First-principles data

crystal, system, method, remark, breaking C-O bond distance at the TS [Å], "imaginary frequency of the transition state (magnitude, rigid slab) [cm⁻¹]", "q_ads(TS), net Bader charge [e]", ZPE difference between transition state and initial state [eV]
CH3OH(ads) → CH3(ads) + OH(ads) on Rh(211), -, rev-vdW-DF2, "a lower path, on which other bonds change too, may exist", 2.05, 521, -0.18, -0.14
the reaction CH3O* → CH3* + O* on Ru(10-15), -, rev-vdW-DF2, -, 1.87, 661, -0.58, -0.11
CH3C(O)CH2O(a) → CH3C(CH2)O(a) + O(a) on the Cu(111) facet, -, rev-vdW-DF2, -, 1.98, 372, -1.07, -0.07
COH* dissociation into OH* and C* on the Si-terminated CoSi2(111) surface, -, rev-vdW-DF2, -, 1.93, 308, -1.89, -0.07
CCO(a) → C2(a) + O(a) on the Mo(321) facet, -, rev-vdW-DF2, -, 1.71, 521, -1.99, -0.04
bond-breaking step that turns adsorbed HCO into adsorbed CH plus oxygen adatom on Al/Co-terminated CoAl(110), -, rev-vdW-DF2, -, 1.72, 459, -1.61, -0.05
CH3OH(ads) → CH3(ads) + OH(ads) on Ir(211), -, rev-vdW-DF2, -, 2.13, 517, -0.12, -0.13
HCO(a) → CH(a) + O(a) on the Ni(111) facet, -, rev-vdW-DF2, -, 1.78, 532, -0.92, -0.04
bond-breaking step that turns adsorbed HCO into adsorbed CH plus oxygen adatom on N/Ti-terminated TiN(100), -, rev-vdW-DF2, -, 1.99, 316, -0.66, -0.05
bond-breaking step that turns adsorbed CH3O into adsorbed CH3 plus oxygen adatom on Al/Ni-terminated NiAl(110), -, rev-vdW-DF2, -, 1.98, 563, -1.21, -0.11
the reaction CF2C(O)CHC(CF3)O* → CF3CCHC(CF2)O* + O* on Al-terminated θ-CuAl2(001), -, rev-vdW-DF2, further bonds break past the saddle, 1.92, 287, -3.45, -0.04
CH3C(O)CCCH2* → CH3CCCCH2* + O* on Ru/Si-terminated RuSi(110) with the CsCl structure, -, rev-vdW-DF2, -, 2.06, 315, -2.07, -0.08
dissociation of adsorbed HCHO into adsorbed CH2 and O on Ni/Si-terminated NiSi(010) (b < a < c setting), -, rev-vdW-DF2, -, 2.15, 248, -1.57, -0.09
acac* → CH3CCHC(CH3)O* + O* on Al/Ir-terminated IrAl(110), acac: acetylacetonate, rev-vdW-DF2, -, 1.87, 376, -2.05, -0.06
the reaction CHOH* → CH* + OH* on Si-terminated Mo5Si3(110), -, rev-vdW-DF2, -, 1.80, 328, -1.06, -0.04
COOH(ads) → CO(ads) + OH(ads) on Pt(111), -, rev-vdW-DF2, -, 1.86, 251, -0.25, -0.07
splitting of COOH* into CO* and OH* on the Al3Ti(110) surface with aluminum as the outermost layer, -, rev-vdW-DF2, -, 1.72, 308, -1.55, -0.10
CHCHO(a) → C2H2(a) + O(a) on the W(110) facet, -, rev-vdW-DF2, -, 1.64, 452, -1.73, -0.04
CH3OH* dissociation to CH3* + OH* on Si-terminated MoSi2(112) (tetragonal phase), -, rev-vdW-DF2, -, 2.07, 378, -0.49, -0.16